Within HSE06, as a correction to r²SCAN+rVV10, the (100) face of tetragonal HgInAlS4 [I-4] (remark: a learned potential puts a cut that couldn't be used 0.06 J/m² lower) is found to have an ionisation energy by HSE06 at the most stable face of 7.52 eV and an electron affinity by HSE06 of 4.71 eV. The (001) surface of SrCa2ONF [Pnma] was studied in HSE06, as a correction to r²SCAN, where its ionisation energy by HSE06 at the most stable face equals 3.26 eV and its electron affinity by HSE06 equals -0.08 eV. Within HSE06, as a correction to r²SCAN+rVV10, the (001) face of tetragonal AgIn3P2Se2 [P-4m2] is found to have an ionisation energy by HSE06 at the most stable face of 5.50 eV and an electron affinity by HSE06 of 4.43 eV. Within HSE06, as a correction to r²SCAN, the (001) face of orthorhombic cesium hydrosulfide [Pnna] (remark: about 0.3 eV more on a face of like energy) is found to have an ionisation energy by HSE06 at the most stable face of 4.95 eV and an electron affinity by HSE06 of 0.37 eV. Within HSE06, as a correction to r²SCAN, the (0001) face of trigonal CsLaTh2O6 [P-3m1] is found to have an ionisation energy by HSE06 at the most stable face of 2.34 eV and an electron affinity by HSE06 of -1.79 eV. The (110) surface of ScRhTe [F-43m] was studied in HSE06, as a correction to r²SCAN+rVV10, where its ionisation energy by HSE06 at the most stable face equals 3.62 eV and its electron affinity by HSE06 equals 2.56 eV. Within HSE06, as a correction to r²SCAN, the (001) surface of CsSeH [Pnna] is found to have an ionisation energy by HSE06 at the most stable face of 4.79 eV and an electron affinity by HSE06 of 0.91 eV. The (001) surface of LaPS [Pnma] was studied in HSE06, as a correction to r²SCAN+rVV10, where its ionisation energy by HSE06 at the most stable face equals 5.39 eV and its electron affinity by HSE06 equals 4.63 eV. Within HSE06, as a correction to r²SCAN+rVV10, the (11-20) face of trigonal HgCdZn(SH)S2Cl [P3m1] is found to have an ionisation energy by HSE06 at the most stable face of 6.22 eV and an electron affinity by HSE06 of 4.35 eV. Within HSE06, as a correction to r²SCAN, the (010) face of orthorhombic K2MgO2 [Ibam] is found to have an ionisation energy by HSE06 at the most stable face of 3.65 eV and an electron affinity by HSE06 of -0.55 eV. Within HSE06, as a correction to r²SCAN+rVV10, the (001) surface of Mg3Sc2Al8Te8S10 [P2/m] is found to have an ionisation energy by HSE06 at the most stable face of 5.81 eV and an electron affinity by HSE06 of 4.23 eV. Within HSE06, as a correction to r²SCAN, the (0001) surface of CsDyO2 [P63/mmc] (remark: 4f levels left out) is found to have an ionisation energy by HSE06 at the most stable face of 2.55 eV and an electron affinity by HSE06 of -1.63 eV. The (110) face of tetragonal MgCdTe2 [I-42d] was studied in HSE06, as a correction to r²SCAN+rVV10, where its ionisation energy by HSE06 at the most stable face equals 6.08 eV and its electron affinity by HSE06 equals 3.49 eV. The (001) face of monoclinic LiMgCd4Zn5InS12 [P2/m] was studied in HSE06, as a correction to r²SCAN+rVV10, where its ionisation energy by HSE06 at the most stable face equals 7.41 eV and its electron affinity by HSE06 equals 4.70 eV. Within HSE06, as a correction to r²SCAN+rVV10, the (20-1) face of monoclinic Hg2(SO4)F2 [C2/c] is found to have an ionisation energy by HSE06 at the most stable face of 8.59 eV and an electron affinity by HSE06 of 5.88 eV. Within HSE06, as a correction to r²SCAN, the (01-1) surface of KMgAl3N4 [P-1] is found to have an ionisation energy by HSE06 at the most stable face of 3.49 eV and an electron affinity by HSE06 of -1.04 eV.